First-principles data

We ran r2SCAN on BaNa$_{4}$O$_{3}$ (space group C2/m) and found that its calculated density is 3.60 g cm⁻³, its formation energy with respect to competing phases is 50 meV atom⁻¹ and its cohesive energy per atom is 3.52 eV atom⁻¹.